DFT results

Na₅TbW₄O₁₆ in I4₁/a, no. 88 by r2SCAN+rVV10 (remark: 4f levels left out) => calculated band gap 5.06 eV
SrRu3Ir3As4 in P-6m2 by DFT (PBE) => calculated band gap 0.00 eV
CsBi in P2₁/c, no. 14 by HSE06 hybrid DFT => calculated band gap 0.79 eV
IrCu₃H₆ in P3̄1c, no. 163 by HSE06 hybrid DFT => calculated band gap 0.57 eV
ilmenite-type zinc metatitanate in R3̄, no. 148 by HSE06 hybrid DFT => calculated band gap 4.77 eV [measured: band gap = 3.06 eV]
Gd₂MgGe₂H in P4/mbm, no. 127 by r2SCAN meta-GGA => calculated band gap 0.00 eV
sodium pyrosilicate (Na₆Si₂O₇) in P1̄, no. 2 by HSE06 hybrid DFT => calculated band gap 5.31 eV
lithium indium diselenide (LiInSe₂) in R3̄m, no. 166 by DD-r2SCANH with spin-orbit coupling => calculated band gap 1.93 eV [measured: LiInSe2 (Pna21): band gap = 2.86 eV]
Mn₄NBr₅ in C2/m, no. 12 by r2SCAN+U+rVV10 => calculated band gap 2.37 eV
LiPtCrO₄ in Imma, no. 74 by HSE06 hybrid DFT => calculated band gap 3.30 eV
Mn₄FeCr₃F₂₀ in P1̄, no. 2 by r2SCAN+U => calculated band gap 1.93 eV
NaLi2AsO4 in I-42m by HSE06 hybrid DFT => calculated band gap 6.18 eV